Simulation summary

[PBEsol on r2SCAN geometries] W(110)-electrode/monoclinic HfO2(010)/W(110)-electrode structure, C on O's site (1.4 Å outside the electrode's outer plane; nearest its centre are C at 0.0 Å, W at 2.1 Å and W at 2.1 Å) in a stack (remark: atoms' shifts narrowly missed their lab check; one small model of the interface; atoms move off their sites): initial-state contribution to the defect-induced W 4f binding-energy shift of an atom 3.9 Å from the defect's center = -0.09 eV, initial-state contribution to the defect-induced O 1s binding-energy shift of an atom 3.9 Å from the defect's center = 0.02 eV, initial-state contribution to the defect-induced O 1s binding-energy shift ΔE_B, averaged over 2 atoms at a distance of 4.0 Å from the defect center = -0.12 eV
[PBEsol on HSE06+D3(BJ) geometries] amorphous HfO2/monolayer WS2 stack, S vacancy (charge -1; spin moment 1 μB; 1.5 Å into the monolayer WS2 from the interface; nearest its centre are W at 2.4 Å, W at 2.4 Å and W at 2.4 Å) in a stack (remark: atoms' shifts narrowly missed their lab check; one small model of the interface): change in W 4f binding energy on introducing the defect (initial-state model, 2-atom average for the lower-valued of 2 kinds of site 2.4 Å from the defect centre) = -0.71 eV, defect-induced chemical shift of the tungsten 4f binding energy (initial state, one atom, higher-valued of 2 environments at 2.4 Å from the defect centre) = -0.49 eV, initial-state contribution to the defect-induced S 2p binding-energy shift ΔE_B, averaged over 2 atoms at a distance of 3.0 Å from the defect center = -0.39 eV, initial-state contribution to the defect-induced S 2p binding-energy shift ΔE_B, averaged over 4 atoms at a distance of 3.1 Å from the defect center = -0.35 eV, initial-state contribution to the defect-induced S 2p binding-energy shift of an atom 3.2 Å from the defect's center = -0.60 eV, initial-state contribution to the defect-induced O 1s binding-energy shift of an atom 3.4 Å from the defect's center = -0.06 eV